1. elementary step SiClCH3* → SiCH3* + Cl* on Si-terminated MoSi2(10-11) (hexagonal phase): rev-vdW-DF2 (remark: the saddle has no imaginary mode on a rigid slab; the surface itself rearranges) Si-Cl distance in the transition state (breaking bond) 2.52 Å, net Bader charge on the adsorbate in the transition state -0.27 e, zero-point correction to the forward barrier -0.01 eV
2. SiH<sub>3</sub>Cl* ⟶ SiH<sub>3</sub>* + Cl* dissociation on the mixed Ru/Si-terminated (110) facet of RuSi (CsCl type): rev-vdW-DF2 (remark: the saddle has no imaginary mode on a rigid slab; it probably has a faster way to split) Si-Cl distance in the transition state (breaking bond) 2.86 Å, net Bader charge on the adsorbate in the transition state -0.21 e, zero-point correction to the forward barrier -0.06 eV
3. surface decomposition of SiCl<sub>2</sub>F<sub>2</sub>* to SiClF<sub>2</sub>* + Cl* on the Si termination of NiSi<sub>2</sub>(111): rev-vdW-DF2 Si-Cl distance in the transition state (breaking bond) 2.29 Å, magnitude of the transition state's imaginary frequency (rigid slab) 108 cm-1, net Bader charge on the adsorbate in the transition state -0.46 e, zero-point correction to the forward barrier -0.04 eV
4. surface reaction SiCl<sub>2</sub>_ads → SiCl_ads + Cl_ads on Mo(110) with 14.3 × 10¹⁴ cm⁻² of preadsorbed Si, 1.12 nm² of surface per periodic cell: rev-vdW-DF2 Si-Cl distance in the transition state (breaking bond) 2.45 Å, magnitude of the transition state's imaginary frequency (rigid slab) 134 cm-1, net Bader charge on the adsorbate in the transition state -0.32 e, zero-point correction to the forward barrier -0.02 eV
5. elementary step SiClCH2CHCH2* → SiCH2CHCH2* + Cl* at the Co/Si-terminated (100) surface of CoSi: rev-vdW-DF2 (remark: close to its periodic image, so may depend on the cell's size) Si-Cl distance in the transition state (breaking bond) 3.83 Å, magnitude of the transition state's imaginary frequency (rigid slab) 43 cm-1, net Bader charge on the adsorbate in the transition state -0.26 e, zero-point correction to the forward barrier -0.01 eV
6. SiCl(CH<sub>3</sub>)<sub>3</sub>* → Si(CH<sub>3</sub>)<sub>3</sub>* + Cl* on Co(0001): rev-vdW-DF2 Si-Cl distance in the transition state (breaking bond) 2.42 Å, magnitude of the transition state's imaginary frequency (rigid slab) 121 cm-1, net Bader charge on the adsorbate in the transition state -0.09 e, zero-point correction to the forward barrier -0.01 eV
7. surface decomposition of SiCl<sub>3</sub>F* to SiCl<sub>2</sub>F* + Cl* on the Si termination of NbSi<sub>2</sub>(10-12): rev-vdW-DF2 Si-Cl distance in the transition state (breaking bond) 2.17 Å, magnitude of the transition state's imaginary frequency (rigid slab) 80 cm-1, net Bader charge on the adsorbate in the transition state -0.28 e, zero-point correction to the forward barrier -0.03 eV
8. PtSi(011) surface reaction SiCl<sub>2</sub>OC(CH<sub>3</sub>)(CHC(CH<sub>3</sub>)(O)) → SiClOC(CH<sub>3</sub>)(CHC(CH<sub>3</sub>)(O)) + Cl (all species adsorbed, Si termination, axes b < a < c): rev-vdW-DF2 (remark: the barrier may be far too high, as the path may not begin at the reactant's lowest pose) Si-Cl distance in the transition state (breaking bond) 2.88 Å, magnitude of the transition state's imaginary frequency (rigid slab) 60 cm-1, net Bader charge on the adsorbate in the transition state -1.52 e, zero-point correction to the forward barrier -0.02 eV
9. SiCl<sub>4</sub>* → SiCl<sub>3</sub>* + Cl* on Cu(111): rev-vdW-DF2 Si-Cl distance in the transition state (breaking bond) 2.14 Å, magnitude of the transition state's imaginary frequency (rigid slab) 127 cm-1, net Bader charge on the adsorbate in the transition state -0.29 e, zero-point correction to the forward barrier -0.04 eV
10. decomposition of adsorbed cyclo[C(CH<sub>2</sub>CH<sub>3</sub>)(SiCl<sub>3</sub>)CHCHCHCH] to adsorbed cyclo[C(CH<sub>2</sub>CH<sub>3</sub>)(SiCl<sub>2</sub>)CHCHCHCH] and adsorbed Cl on Si-terminated IrSi(011) (cell axes b < a < c): rev-vdW-DF2 Si-Cl distance in the transition state (breaking bond) 3.01 Å, magnitude of the transition state's imaginary frequency (rigid slab) 68 cm-1, net Bader charge on the adsorbate in the transition state -1.67 e, zero-point correction to the forward barrier -0.06 eV
11. dissociation of SiCl<sub>2</sub>N(C(CH<sub>3</sub>)(NCH(CH<sub>3</sub>)<sub>2</sub>))(CH(CH<sub>3</sub>)<sub>2</sub>)* into SiClN(C(CH<sub>3</sub>)(NCH(CH<sub>3</sub>)<sub>2</sub>))(CH(CH<sub>3</sub>)<sub>2</sub>)* and Cl* on Ni/Si-terminated NiSi(111): rev-vdW-DF2 (remark: the barrier may be too low, as DFT didn't follow the whole path) Si-Cl distance in the transition state (breaking bond) 2.68 Å, magnitude of the transition state's imaginary frequency (rigid slab) 26 cm-1, net Bader charge on the adsorbate in the transition state -1.45 e, zero-point correction to the forward barrier -0.07 eV
12. Cl abstraction from adsorbed cyclo[CH(SiCl<sub>3</sub>)CHCHCHCH] giving adsorbed cyclo[CH(SiCl<sub>2</sub>)CHCHCHCH] and adsorbed Cl on Ni-terminated δ-Ni<sub>2</sub>Si(100) (b < a < c setting): rev-vdW-DF2 (remark: the barrier may be too low, as DFT didn't follow the whole path) Si-Cl distance in the transition state (breaking bond) 2.67 Å, magnitude of the transition state's imaginary frequency (rigid slab) 100 cm-1, net Bader charge on the adsorbate in the transition state -0.74 e, zero-point correction to the forward barrier -0.06 eV